| formula | symmetry | system | functional | remark | result |
|---|---|---|---|---|---|
| Hf2TaGe2 | P4/mbm, #127 | - | r2SCAN meta-GGA | - | electronic density of states near the Fermi level (within about 0.4 eV) 0.394 states/eV per atom |
| Mn2Fe2Co2GaAl | P-4m2, #115 | - | PBEsol+DMFT | - | maximum PM-phase persistent d-shell moment 2.846 μ_B; instantaneous d-shell moment (maximum over sites) 3.165 μ_B |
| IrBiSe | P21/c | (001) surface, 9.5 Å film | BEEF-vdW | doubtful: the gap is so narrow that the bands may be crossed or inverted | theoretical energy gap 0.11 eV |
| SrRhZnIn | R3m, #160 | neutral antisite In on the Rh sublattice, 32-atom cell, from the pure elements | SevenNet-l3i5 (machine-learned potential) | - | E_form 0.71 eV |
| Cs2Hg3I8 | P1 | Sr substituting for Cs, 1 in 4 | N12 | doubtful: it includes the strain energy of another functional's geometry | substitution energy -0.13 eV |
| Ga3Al4As7 | Cm, #8 | neutral As vacancy (site 6 of 7), 28-atom cell | HSEsol | - | theoretical max. energy gap near EF 0.597 eV; theoretical occupied-unoccupied gap 0.000 eV |
| Ti2InN | - | (11-20) slab, about 9 Å thick (on the ordered crystal's own axes), with Sc for the outermost In | r2SCAN meta-GGA | - | net magnetic moment μ 0.32 μB per atom |
| CrB-type ScSi | Cmcm, #63 | - | r2SCAN meta-GGA | - | electronic density of states near the Fermi level (within about 0.2 eV) 0.483 states/eV per atom; avg. Fermi velocity vF 4.621 10⁵ m/s |
| FeCo3Ge | Cmcm | - | PET-OMat-S (machine-learned potential) | - | volume 11.6 Å^3/atom |
| NbRhNi2 | Pmmn | (100) surface, 8.5 Å film | HSE06 hybrid DFT | doubtful: it includes the strain energy of another functional's geometry | surface energy σ 2.38 J/m^2 |
| WRhNi6 | I4/mmm, #139 | - | HSE06 hybrid DFT | doubtful: it includes the strain energy of another functional's geometry | enthalpy of formation 0.01 eV/atom |
| NiAs-type AlP(10-10) slab | - | 12.4 Å film | DFT-LDA | - | WF 5.74 eV |
| orthorhombic CsO4I | Pnma | (001) surface, 14.4 Å film | HSE06 hybrid DFT | - | surface energy σ 0.08 J/m^2 |
| Ga7N2P5 | I-4m2 | - | MACE-MPA-0 (machine-learned potential) | - | enthalpy of formation -0.31 eV/atom |
| Fe3ZnC | Pm-3m | neutral Fe vacancy, 35-atom cell | r2SCAN meta-GGA | - | electronic density of states near the Fermi level (within about 0.4 eV) 0.707 states/eV per atom; electron spin polarization in an energy window around EF -54.24 %; net spin magnetisation per cell 47.73 μ_B; largest local spin magnetic moment μ_spin 2.519 μ_B |
| cubic double perovskite Sr2AlNbO6 | - | Cr dopant on an Al site, 1 in 4 | r2SCAN meta-GGA | doubtful | substitution energy 2.15 eV |
| AgCu5Sn2 | Pmm2, #25 | Sb dopant on a Sn site (site 2 of 2), 12.5% Sb | r2SCAN meta-GGA | doubtful: the cells may differ in a second way, such as a distortion that only some of them made, so their differences needn't come from the stated change | length of lattice vector a 4.309 Å; length of lattice vector b 5.781 Å; unit-cell edge length c 4.839 Å; avg. dopant–NN distance (12 neighbors) 2.907 Å; relative variation of the volume per atom 0.836 % |
| epsilon-Fe | - | substitutional As, 1 in 36 | r2SCAN meta-GGA | - | length of lattice vector a 2.536 Å; unit-cell edge length c 4.393 Å; avg. dopant–NN distance (12 neighbors) 2.604 Å; relative variation of the volume per atom 24.03 % |
| Ge2S3Te | - | 2D slab | HSE06 hybrid DFT | doubtful: it includes the strain energy of another functional's geometry | enthalpy of formation -0.09 eV/atom |
| WMoS3Se | P-3m1 | As substituting for Se, 1 in 6 | r2SCAN+D3(BJ)-ATM | - | substitution energy 1.55 eV |
| β-WP2 | - | Al dopant on a W site, 1 in 12 | r2SCAN meta-GGA | - | substitution energy 2.00 eV |
| Sr3CaZn2 | - | (110) film, about 8 Å thick, with Ba for the outermost Ca | r2SCAN meta-GGA | - | WF 2.63 eV |
| Hf3Pt2S3Se7 | P3m1, #156 | neutral Pt vacancy (next to 6 S), 45-atom cell | rev-vdW-DF2 | - | electronic density of states near the Fermi level (within about 0.4 eV) 0.327 states/eV per atom |
| Co2AlSi | P4/mmm, #123 | - | GGA-PBEsol | - | C13 170.5 GPa; C33 257.0 GPa; C44 134.6 GPa; νH 0.283; longitudinal sound speed in the polycrystalline material 7.313 km s⁻¹; speed of sound (shear waves, polycrystal) 4.024 km s⁻¹ |